Simulation summary

reaction Co(EtCp)* → Co(cyclo[C(CHCH3)CHCHCHCH])* + H* on Co/Si-terminated CoSi2(110) by RPBE//rev-vdW-DF2 -> activation energy from the adsorbed reactant 1.19 eV
amorphous oxide with a metal composition of In:Ga:Zn = 2:3:1, O atom (bonded to 3 Ga; to 3 Ga and 1 Zn without the defect; 2.38 Å from the defect) at an O vacancy holding one H (charge +1; as H on metal; the missing O was bonded to 3 In and 1 Ga; nearest metals In at 2.3 Å, In at 2.4 Å, Ga at 2.4 Å, In at 2.5 Å and Ga at 2.8 Å) by HSE06 on r2SCAN geometries (remark: such values missed their lab check; a learned potential made the glass) -> NQCC C_Q for ¹⁷O 5.96 MHz
AuAl2 (space group Fm-3m), K on Au's site, rich limits set by the pure elements or spontaneous vacancies, ignoring other compounds by RPBE on r2SCAN geometries (remark: not checked against measurements) -> solution energy of K under Au-rich conditions, relative to bulk K 5.29 eV, solution energy of K under Al-rich conditions, relative to bulk K 4.03 eV
wurtzite AlN (space group P63mc), Y on Al's site next to Zr on Al's site, charge 0, spin 1/2, about Cs symmetry, nucleus: Al with 4 N at 1.86 to 1.90 Å, 3.21 Å from the atom with the most spin, mean of 2 alike by HSE (remark: the sign means little, as η is near 1) -> ²⁷Al CQ 2.12 MHz, electric field gradient asymmetry parameter 0.94